Computed values

Within LDA, cubic TiSiO₄ (F-43m) (remark: doubtful) is found to have a harmonic mean of the directional hole effective masses of 1.603 m₀.

Zr2Mo3Al (R-3m) was studied in PBEsol, where its lowest optical-branch frequency at the BZ center (negative for an imaginary mode) equals 151.0 cm^-1, its phonon contribution to the basal-plane electrical resistivity at 300 K equals 19.10 μΩ cm, its phonon resistivity ρ_ph parallel to c at T = 300 K equals 35.47 μΩ cm, its electron-phonon coupling parameter equals 0.474 and its average distance an electron travels between collisions at 300 K equals 4.604 nm.

trigonal Ga₆Se₅S (P3m1) (at 3 GPa) was studied in r2SCAN+D3(BJ), where its unit-cell edge length a equals 3.674 Å, its unit-cell parameter c equals 22.84 Å, its volumetric mass density equals 5.258 g/cc, its average nearest-neighbour interatomic distance equals 2.401 Å, its minimum first-shell distance around Se equals 2.421 Å and its longest Se–X distance (X = first-shell neighbor) equals 2.424 Å.

cubic Dy₂CuAu (Fm-3m) (+1.5% shear strain between [110] and [001]) was studied in PBEsol, where its total magnetic moment per atom equals 2.4 μ_B/atom.

Within PET-MAD-S 1.6 (machine-learned potential), monoclinic MgZn₃TeSe₃ (Pm) is found to have a lowest optical-branch frequency at the BZ center (negative for an imaginary mode) of 54.04 cm^-1.

Within DSH, orthorhombic Rb₂Na₂MgZn₃As₄ (Fmm2) (at 3 GPa) is found to have a theoretical bandgap of 1.4 eV.

KRbAg2O4 (Amm2) (at 2.5 GPa) was studied in r2SCAN, where its cell volume per atom equals 18 Å3/atom.

Within r2SCAN, rhombohedral Na₅Ga₂ (R-3m) is found to have a density of electronic states g(E) within roughly 0.2 eV on either side of the Fermi level of 0.437 states/eV per atom.